Simulation summary

* bare α-Al2O3(1-102) slab, ordered monolayer of the phosphonic acid C4H11O3P (R-PO(OH)2 → RPO3H* + H*, R = butyl, H* on a surface anion), coverage 4.11 molecules nm⁻², 1 per surface cell: BEEF-vdW on rev-vdW-DF2 geometries (remark: this kind of calculation missed its lab check; such changes were mostly too negative) WF shift vs. uncoated substrate (flat-band vacuum-level step) -1.11 eV
* pristine TiC(100), ordered monolayer of the phosphonic acid C12H27O3P (R-PO(OH)2 → RPO3H* + ½ H2, R = dodecyl), coverage 3.57 molecules nm⁻², 1 per surface cell: rev-vdW-DF2 (remark: this kind of calculation missed its lab check; such changes were mostly too negative) work function difference (coated minus uncoated) -0.16 eV